In2CuMnS4 in I-42m, Tl substituting for In, 1 in 8
functional: r2SCAN+rVV10
remark: doubtful: the cells may differ in a second way, such as a distortion that only some of them made, so their differences needn't come from the stated change
substitution energy: -0.43 eV

Al2Ti6O in Fm-3m, no. 225, W substituting for Ti, site fraction 1/24
functional: LDA
remark: doubtful: it includes the strain energy of another functional's geometry
substitution energy: 0.92 eV